{"compound": "MgZnO2", "space_group": "P4/mmm", "system": "(110) surface, 8.6 Å film", "method": "DFT (PBE)", "electron affinity [eV]": 3.38}
{"compound": "Bi3SbSe2Te4", "space_group": "Cm", "system": "(010) surface, 8.6 Å film", "method": "PET-OMAD-S+D3(BJ) (machine-learned potential)", "surface energy [J/m²]": 0.76}
{"compound": "YScN2", "system": "(110) film, about 10 Å thick ({100} on the underlying cubic axes), with Ga for the outermost Y", "method": "DFT (PBEsol)", "electron affinity [eV]": 4.56}
{"compound": "beta-HgS", "space_group": "F-43m", "method": "DFT-LDA", "remark": "doubtful", "longitudinal speed of sound in a polycrystal [km/s]": 3.291, "transverse speed of sound in a polycrystal [km/s]": 1.366, "elastic Debye temperature [K]": 157.8, "observed": "HgS (cinnabar, P3121): longitudinal speed of sound = 2.4 km/s, transverse speed of sound = 1.27 km/s; HgS (phase not stated): Debye temperature = 152 K (calorimetric, extrapolated to 0 K)"}
{"compound": "rhombohedral GeSb2Se2Te2", "space_group": "#166", "system": "bismuth substitutional on selenium (BiSe), substitution level 1/8", "method": "optB88-vdW", "remark": "doubtful: it includes the strain energy of another functional's geometry", "substitution energy [eV]": 0.89}
{"compound": "C2NbSi", "system": "film, in (11-20) orientation,, around 8 Å in thickness", "method": "DFT (PBEsol)", "work function [eV]": 4.04}
{"compound": "orthorhombic AlBN2 (100) surface", "space_group": "#31", "system": "d_slab = 7.1 Å", "method": "DFT (PBE)", "electron affinity [eV]": 2.36}
{"compound": "elemental silver (001) surface", "system": "d_slab = 16.2 Å", "method": "DFT (PBE)", "work function [eV]": 4.08, "observed": "work function = 4.64 eV (fcc, single crystal, (001) face)"}